DFT results

crystal & symmetry & case & functional & remark & result \\
\hline
LaCoAl4 & Pmma, orthorhombic & - & HSE06+SOC & - & undoped thermopower at room temperature with ∇T along c -2 uV/K; undoped thermopower at 600 K with ∇T along c -4 uV/K; undoped thermopower at 900 K with ∇T along c -1 uV/K \\
HgBeTe2 & Cm & at 300 K & r2SCAN+rVV10 & - & median free path of the heat carriers 39 nm; median vg (heat carriers) 1.7 km/s; median lifetime of heat-carrying phonons 23 ps \\
Co3VSe4 & R3m, rhombohedral & - & r²SCAN & has imaginary modes; without LO-TO splitting & ω_max(Γ) 337 cm-1 \\
Ba5In4Te4S7 & Imm2, orthorhombic & - & r2SCAN and r2SCAN+rVV10 & - & na 2.547; n (E ∥ b) 2.384; refractive index nc (E ∥ c) 2.342 \\
Y2HfO5 & Cmcm, orthorhombic & electron carriers & r2SCAN+SOC & - & peak relaxation-time-normalized power factor at room temperature 3.0 ×10¹⁰ W/(m K² s); peak relaxation-time-normalized power factor at 600 K 8.3 ×10¹⁰ W/(m K² s); peak relaxation-time-normalized power factor at 900 K 15 ×10¹⁰ W/(m K² s) \\
SrCa2PN & P4/mmm, tetragonal & - & r2SCAN+SOC & The undoped crystal's own electrons and holes change the coefficient by 10 μV/K or more up to 10¹⁸ per cm³ at 900 K, and the second set's often at heavier doping and lower temperature too. Those values hang on the gap, and on giving electrons and holes the same relaxation time. r2SCAN usually makes a gap too narrow. HSE06 gives these bands a gap of 1.17 eV & S_undoped(600 K) with DOS scattering -147 uV/K; S_undoped(900 K) with DOS scattering -151 uV/K \\
weberite-type Y3TaO7 & C2221, orthorhombic & - & r²SCAN & - & mass-specific isochoric heat capacity at 298 K 0.386 J g⁻¹ K⁻¹ \\
Zr2Ni2GaBi & I-42d & electrons & r2SCAN+SOC & The undoped crystal's own electrons and holes change the coefficient by 10 μV/K or more up to 10¹⁸ per cm³ at 600 K and up to 10¹⁹ at 900 K, and the second set's often at heavier doping and lower temperature too. Those values hang on the gap, and on giving electrons and holes the same relaxation time. HSE06 gives these bands a gap of 0.60 eV & S at carrier concentration 1e+18 cm⁻³ and T = 300 K -560 uV/K; S at carrier concentration 1e+19 cm⁻³ and T = 300 K -364 uV/K; S at carrier concentration 1e+20 cm⁻³ and T = 300 K -185 uV/K; S at carrier concentration 1e+21 cm⁻³ and T = 300 K -50 uV/K \\
In2TeSe2 & I41md, tetragonal & holes in the valence band & HSE06+SOC & - & (PF/τ)_max (300 K, abs(S) ≥ 100 μV/K) 2.6 ×10¹⁰ W/(m K² s) \\
YBiO3 & R3c, rhombohedral & - & r²SCAN & - & average phonon frequency of the Y atoms 192 cm-1; average phonon frequency of the Bi atoms 101 cm-1; average phonon frequency of the O atoms 360 cm-1 \\
Sc3InS6 & R3, rhombohedral & temperature: 300 K & r²SCAN & - & median free path of the heat carriers 48 nm; median vg (heat carriers) 2.9 km/s; median lifetime of heat-carrying phonons 14 ps \\
Na5Gd4Si4O16F & I-4, tetragonal & - & r2SCAN and HSE06 & - & maximum longitudinal piezoelectric modulus e 0.16 C/m2; maximum longitudinal piezoelectric coefficient d33* 1.8 pC/N; highest piezoelectric d constant for shear deformation 7.1 pC/N; magnitude of the hydrostatic piezoelectric coefficient dh 0.0 pC/N; maximum longitudinal piezoelectric voltage coefficient g33* 17.3 mV m/N; max. thickness-mode k² 0.1 % \\
Ba5Bi2O2 & C2/m, monoclinic & - & r2SCAN+rVV10 & - & theoretical E_gap 1.21 eV \\
6H-Ba3FeIr2O9 & - & - & r2SCAN+U & - & one-dimensional r.m.s. amplitude of vibration of barium atoms at 298 K 0.083 Å; one-dimensional r.m.s. amplitude of vibration of iron atoms at 298 K 0.069 Å; one-dimensional r.m.s. amplitude of vibration of iridium atoms at 298 K 0.057 Å; one-dimensional r.m.s. amplitude of vibration of oxygen atoms at 298 K 0.088 Å \\
ScNiAl2 & Cmcm, orthorhombic & - & r²SCAN & - & ω_max 390 cm-1; average phonon frequency 237 cm-1; equivalent Debye temperature for the first phonon frequency moment 454 K; max. phononic bandgap width 35 cm-1; ZPE 44.1 meV per atom; mass-specific isochoric heat capacity at 298 K 0.563 J g⁻¹ K⁻¹ \\
MnZrS3 & P21/m, monoclinic & temperature: 300 K & r²SCAN & - & lattice thermal conductivity 3.9 W/mK; lattice thermal conductivity without isotope scattering 4.0 W/mK; lattice thermal conductivity at a grain size of 100 nm 2.8 W/mK; thermal diffusivity due to phonons 2.0 mm²/s; volumetric heat capacity at constant volume 2.00 MJ/(m³ K); Cv-weighted anharmonic phonon linewidth as % of frequency 2.2 \\
HfNiSi & Pnma & - & HSE06+SOC & - & S_undoped(300 K) with DOS scattering -14 uV/K; S_undoped(600 K) with DOS scattering -10 uV/K; S_undoped(900 K) with DOS scattering -8 uV/K \\
KSmPdO3 & C2/m & at 300 K & r²SCAN & - & lattice contribution to the thermal conductivity along a within one grain of size 100 nm 3.4 W/mK; b-axis κph within one 100 nm crystallite 3.8 W/mK; c-axis κph within one 100 nm crystallite 1.2 W/mK \\
hexagonal lithium iodate & - & temperature: 300 K & r²SCAN & - & median free path of the heat carriers 7.4 nm; median vg (heat carriers) 2.2 km/s; median lifetime of heat-carrying phonons 3.3 ps \\
NaTbP2S6 & P-1, triclinic & temperature: 300 K & r²SCAN & - & lattice thermal conductivity 0.83 W/mK; lattice thermal conductivity without isotope scattering 0.84 W/mK; lattice thermal conductivity at a grain size of 100 nm 0.70 W/mK; thermal diffusivity due to phonons 0.53 mm²/s; volumetric heat capacity at constant volume 1.57 MJ/(m³ K); Cv-weighted anharmonic phonon linewidth as % of frequency 4.6 \\
CH3LaO7S & P43, tetragonal & - & r2SCAN+rVV10 and r2SCAN & - & energy harvesting figure of merit in the optimum orientation 0.93 GPa \\
K2Mg(CO3)2 & R-3m & at 300 K & r²SCAN & - & wavenumber below which vibrational modes carry 50% of the heat current 75 cm-1; wavenumber below which vibrational modes carry 90% of the heat current 209 cm-1 \\
K2U3O8(TeO3)2 & P-1 & - & r²SCAN & - & electron polaron coupling constant α 20.5; Fröhlich α (holes) 7.12; effective LO phonon energy ħω_LO 42 meV \\
ScInF6 & R-3, rhombohedral & - & r²SCAN & - & E_f -3.53 eV per atom \\